Calculated properties

Task: estimate the ωB97X-D3(BJ) result for gaseous WOCl (name: chlorooxotungsten).
Answer: zero-point energy 0.097 eV

Task: estimate the r2SCAN+rVV10 result for SiHCl3/(2×2)-O/Ru(0001) with a quarter monolayer of hcp-site O (coverage 0.99 per nm², reacted: split into SiCl2 (on O and Ru), H (on Ru) and Cl (on Ru), 1 Si-H and 1 Si-Cl bonds opened).
Answer: shortest bond from adsorbate Cl to surface Ru 2.47 Å, shortest bond from adsorbate Si to surface Ru 2.38 Å, shortest bond from adsorbate H to surface Ru 1.81 Å and shortest bond from adsorbate Si to surface O 1.61 Å